DFT results

| formula | space group | system | theory | result |
|---|---|---|---|---|
| CdZn$_{3}$SO$_{3}$ | Pm, #6 | biaxial ε$_{∥}$ = +1.5%, (001) plane | DFT (PBEsol) | lattice constant a 5.555 Å; cell parameter along the b axis 3.516 Å; length of lattice vector c 6.127 Å; ρ 5.396 g/cm3; nearest-neighbor distance averaged over all atoms 2.032 Å; shortest Cd–neighbor distance in the first coordination shell 2.171 Å |
| Sc$_{2}$In$_{3}$AlN$_{6}$ | Pmm2, #25 | external pressure of 4 GPa | DFT (PBEsol) | lattice constant a 3.153 Å; cell parameter along the b axis 4.512 Å; length of lattice vector c 9.493 Å; ρ 6.706 g/cm3; nearest-neighbor distance averaged over all atoms 2.186 Å; shortest Sc–neighbor distance in the first coordination shell 2.142 Å |
| PdAg$_{2}$ | Immm, #71 | external pressure of 6 GPa | DFT (PBE) | lattice constant a 2.857 Å; cell parameter along the b axis 3.975 Å; length of lattice vector c 8.506 Å; ρ 11.08 g/cm3; nearest-neighbor distance averaged over all atoms 2.816 Å; shortest Ag–neighbor distance in the first coordination shell 2.813 Å |
| KCuVN2 | P-4m2 | +2% uniaxial strain along [110] | DFT (PBEsol) | lattice constant a 3.524 Å; length of lattice vector c 6.119 Å; ρ 3.970 g/cm3; nearest-neighbor distance averaged over all atoms 2.141 Å; shortest V–neighbor distance in the first coordination shell 1.981 Å; longest V–neighbour distance in the first coordination sphere 1.981 Å |